Calculated properties

* (100) W₂IrRh surface [I4/mmm], 9.7 Å thick film: r2SCAN meta-GGA surface energy per unit area 3.52 J m⁻²
* Y₄CoPd [C2/c]: r²SCAN+rVV10 E_form -0.30 eV per atom
* (100) Tb₂Ni₂Sn surface [P4/mbm], 7.2 Å thick film: DFT (PBEsol) average nearest-neighbor distance 2.585 Å, separation of the film's two opposite outermost atomic planes 5.942 Å, shortest interatomic distance 2.426 Å
* Ti₅Mo [P-1]: EAM (force field) volume per atom 17.4 Å^3/atom
* Bi2Si3O9 [P63/m], Re substituting for Si, 1 in 6: r²SCAN+rVV10 net μ_spin per cell 1 μB, largest local spin magnetic moment μ_spin 0.490 μB
* Fr2PtTe2 [Immm], neutral Fr interstitial, 35-atom cell, from the pure elements: r2SCAN meta-GGA E_form 1.90 eV
* (11-20) CaLaPt₄In₂ surface [P-6m2], 4.6 Å thick film: HSE06 hybrid DFT (remark: doubtful: it includes the strain energy of another functional's geometry) surface energy per unit area 1.02 J m⁻²
* (10-10) PtNi₅ surface [P-3m1], 4.4 Å thick film: r2SCAN meta-GGA total magnetic moment per atom 0.78 μB/atom
* (11-20) Au₃Ag₂In surface [P-6m2], 8.9 Å thick film: vdW-DF3-opt1 N(E) within ~0.2 eV of EF 0.335 states/eV per atom
* (10-10) Mg₄Pd₂Ag₃ surface [P-3m1], 3.9 Å thick film: r2SCAN meta-GGA calculated energy gap 0.00 eV
* zircon (ZrSiO₄), Ag at the Si position (Ag_Si), on 1 of 6 sublattice sites: mBJ net μ_spin per cell 1 μB, largest local spin magnetic moment μ_spin 0.458 μB
* Sr₅Mg, thin (10-10)-oriented layer, t_film ≈ 12 Å, surface ∥ parent {11-20}_hex, Ca replacing the outermost Sr: DFT-LDA vacuum work function 1.35 eV